- hydrogen-passivated (2×1) reconstruction of the silicon (001) surface, outside the reaction site, reaction CH3* + H* → CH4(g) (recombinative desorption) at the two atoms of one dimer (Si-CH3 and Si-H), 2.36 nm² surface cell: transition-state theory on HSE06-D3(BJ)//r2SCAN+rVV10 (remark: r2SCAN+rVV10 missed its lab check on barriers) common logarithm of the reaction rate constant over the barrier (s⁻¹) at T = 400 °C -7.7, common logarithm of the reaction rate constant over the barrier (s⁻¹) at T = 600 °C -2.8, common logarithm of the reaction rate constant over the barrier (s⁻¹) at T = 800 °C 0.2, common logarithm of the reaction rate constant over the barrier (s⁻¹) at T = 1000 °C 2.3